Calculated properties

PET-OMAD-S (machine-learned potential) run on Ti4VGe3 (I4/mcm), +1.2% uniaxial strain along [110] finished: cell volume per atom = 15 Å3/atom
DFT (PBEsol) run on Co3Cu (P-6m2), +0.8% biaxial strain in the (0001) plane finished: perpendicular strain ε⊥ along the (0001) normal = -0.518 %
MACE-MPA-0 (machine-learned potential) run on orthorhombic B3 In1 P2 Sb2 (Cmm2) (remark: doubtful: it relaxed to a cell whose proportions differ from the given one's by over 8%) finished: isotropic shear modulus μ (Hill approximation) = 18.36 GPa, Young's modulus (Voigt–Reuss–Hill average) = 51.74 GPa, Poisson's ratio (Hill) = 0.409, longitudinal wave velocity of the polycrystalline aggregate = 4.786 km s⁻¹, shear sound speed (polycrystalline) = 1.878 km s⁻¹, θD from elastic constants = 241.6 K
DFT (PBEsol) run on cubic PbZrO3 (Pm-3m) (remark: doubtful: two programs disagree under PBEsol) finished: hole effective mass (harmonic mean over directions) = 1.563 m_0
GAM run on hexagonal B2 Ce1 Co3 (P6/mmm), +3% biaxial strain in the (0001) plane, other dimensions held finished: D(E) averaged from about 0.2 eV below to about 0.2 eV above EF = 0.884 states/eV per atom, elastic strain energy = 26.94 meV per atom, mean biaxial stress (tension positive) = 12.63 GPa
DFT (LDA) run on CaTiIrGa (F-43m) (remark: doubtful: it includes the strain energy of another functional's geometry) finished: formation energy = -0.5 eV per atom
hybrid DFT (HSE06) run on tetragonal Fe6 Ga2 N1 (P4/mmm) finished: net magnetic moment μ = 1.4 μB/atom
hybrid DFT (HSE06) run on β-cristobalite SiO2 (I-42d) finished: bulk elastic modulus = 26 GPa [lab value: SiO2 (phase not stated): bulk modulus 38 GPa (silica)]
rVV10 run on orthorhombic S8 Sn1 V1 W2 (Imm2), -2.25% biaxial strain in the (010) plane finished: cell volume per atom = 19 Å3/atom
MACE-MPA-0 (machine-learned potential) run on trigonal Cr1 Ga1 Ir1 (P3m1) finished: elastic tensor component C44 = 56.98 GPa, Poisson's ratio (Hill) = 0.336, longitudinal wave velocity of the polycrystalline aggregate = 4.479 km s⁻¹, shear sound speed (polycrystalline) = 2.227 km s⁻¹, θD from elastic constants = 310.3 K
DFT (PBEsol) run on Zr10NbW (P-1) finished: computed energy gap = 0.0 eV
PET-OMat-S (machine-learned potential) run on tetragonal Mn3 N2 (I4/mmm), -1.5% uniaxial strain along [001] (remark: not the ground state) finished: cell volume per atom = 10 Å3/atom
PBEsol+DMFT run on monoclinic Ag1 Au1 Ni2 Sb4 (P2/m) finished: highest long-lived on-site d-electron moment in the paramagnetic (PM) phase = 0.049 μB, maximum instantaneous local moment of a d shell = 0.960 μB, quasiparticle mass enhancement = 1.101
MACE-MPA-0 (machine-learned potential) run on trigonal Co1 Cu3 Sn4 (P-3m1) finished: bulk elastic modulus = 81 GPa
PET-OMat-S (machine-learned potential) run on rhombohedral ordered Mg0.5Zn0.5NbPt2 (R-3m) finished: formation energy = -0.5 eV per atom
SCC-DFTB (tight binding) run on 4H hexagonal Ag, -2% uniaxial strain along [0001] (remark: doubtful: the k-mesh, or the interpolation on it, may be too coarse) finished: elastic strain energy = 2.067 meV per atom, stress along the uniaxial loading direction (positive for tension) = -1.428 GPa
DFT (r2SCAN) run on Cu5Pt7 (P3m1) finished: formation energy = -0.1 eV per atom
HISS run on orthorhombic C2 Ta3 (Cmcm) finished: cell volume per atom = 12 Å3/atom
rVV10 run on tetragonal C1 Se2 (P42/mnm), at 2 GPa finished: electron band mass = 0.63 m_0
MACE-MPA-0 (machine-learned potential) run on hexagonal Al3 Pt1 Ti2 (P63/mmc) (remark: without LO-TO splitting) finished: ω_max(Γ) = 434 cm^-1
MACE-MPA-0 (machine-learned potential) run on tetragonal Au1 Co1 Ni8 V2 (P-4m2) finished: formation energy = 0.0 eV per atom
DFT (r2SCAN) run on tetragonal Si1 Ti1 V1 (P4/nmm), on the lattice of HfVSi finished: mean nearest-neighbor separation = 2.617 Å, average nearest-neighbor distance at the 5-coordinate Ti site = 2.687 Å
PET-MAD-S 1.6 (machine-learned potential) run on RbAsS3 (Immm) finished: formation energy = -0.6 eV per atom
optB88-vdW run on Sr2CdGeN (P21/m) finished: D(E) averaged from about 0.2 eV below to about 0.2 eV above EF = 0.464 states/eV per atom